- H3OBr (space group R3m), 2D form, 3 layers: r²SCAN+D3(BJ) (remark: doubtful) E_vac − E_CBM 3.15 eV
- CaWO4 (calcium tungstate) (space group P2/c), (010) surface plane, 11.5 Å film: HSE12+SOC E_vac − E_CBM 2.78 eV
- BaZnP (010) (space group C2/m), 12.5 Å film: PBEsol E_vac − E_CBM 2.75 eV
- LaTaN2O (010) (space group P2_1/m), 7.8 Å film: TM E_vac − E_CBM 1.97 eV